Simulation summary

* Cu$_3$Ag$_2$ in P4$_2$/m, no. 84, neutral V$_{Cu}$ center (next to 4 Ag and 8 Cu), simulation box of 30 atoms: r2SCAN+D3(BJ) average DOS within approximately ±0.4 eV of the Fermi level 0.276 states/eV per atom
* FeLaSi$_2$(100) in Cmcm, no. 63, 8.2 Å thin film: optB88-vdW average DOS within approximately ±0.2 eV of the Fermi level 0.775 states/eV per atom, spin polarisation near the Fermi level -24.42 %, maximum atom-resolved spin moment 1.866 μ_B
* Al$_2$MnGe, (001)-oriented slab, approximately 8 Å thick, indexed in the ordered unit cell, with In on the outermost Al sites: BEEF-vdW average DOS within approximately ±0.2 eV of the Fermi level 0.640 states/eV per atom, spin polarisation near the Fermi level -57.52 %, maximum atom-resolved spin moment 2.413 μ_B
* Ru2NiAg in Cmmm, Ir substituting for Ru, 1 in 18: DFT (PBEsol) substitution energy E$_{sub}$ -0.20 eV
* B$_5$N$_4$P in Imm2, no. 44: RPA@r2SCAN formation energy from the elements -0.80 eV/atom
* InCr$_6$Si in Pm$\bar{3}$, no. 200, neutral Si$_{In}$ center, vs. pure elements, 32 atoms/cell: SCAN (remark: doubtful: it includes the strain energy of another functional's geometry) defect formation energy -2.19 eV
* Y$_8$Si$_3$Te$_3$Se in R$\bar{3}$m, no. 166, neutral Se$_{i}$ center, vs. pure elements, 30 atoms/cell: r2SCAN+D3(BJ) defect formation energy -5.27 eV
* ZnScY$_2$ in P4mm, no. 99, Zr$_{Y}$ center (next to 1 Sc, 8 Y and 4 Zn), on 1 of 16 sublattice sites: vdW-DF2 (remark: doubtful: it includes the strain energy of another functional's geometry) substitution energy E$_{sub}$ 0.47 eV
* ZnMoF6 in C2/m, sheet, 1 layer: rVV10 IP 6.35 eV
* ordered Cu$_2$SiSe$_{0.5}$S$_{2.5}$ in Cm, no. 8: DFT (r2SCAN) conduction-band effective mass 0.52 m0
* NiPt$_2$PdGe$_2$(11$\bar{2}$0) in P3m1, no. 156, 4.0 Å thin film: DFT (r2SCAN) average nearest-neighbour interatomic distance 2.404 angstrom, film thickness measured between the outermost atomic centers 2.376 angstrom, shortest interatomic distance d$_{min}$ 2.290 angstrom
* Al$_3$PdRh$_2$Hf$_3$ in P$\bar{6}$2m, no. 189: PET-OMat-S (machine-learned potential) elastic stiffness c44 86.65 GPa, VRH Poisson's ratio 0.333, longitudinal sound velocity v$_l$ (polycrystalline) 4.610 km/s, transverse acoustic velocity v$_T$ in polycrystalline form 2.309 km/s, Debye temperature Θ$_D$ from the average sound velocity 298.8 K
* PdCo$_5$V$_4$ in Cm, no. 8: DFT (r2SCAN) (remark: doubtful) magnetization M 0.18 Bohr magnetons per atom
* NbTi$_2$Hf$_3$O$_{10}$ in Cm, no. 8, neutral V$_{Hf}$ center (site 1 of 3), vs. pure elements, 48 atoms/cell: SevenNet-l3i5 (machine-learned potential) defect formation energy 2.45 eV
* YbPdBi in F-43m: DFT (PBEsol) cell volume per atom 24.5 Å^3/atom
* Na2MnTeO6 in R3, F substituting for O (3-fold site), 1 in 24: DD-r2SCANH theoretical largest eigenvalue gap in the neighborhood of the Fermi level 3.739 eV, theoretical energy gap between occupied and unoccupied states 3.739 eV, total magnetization of the cell 13 μ_B, maximum atom-resolved spin moment 3.534 μ_B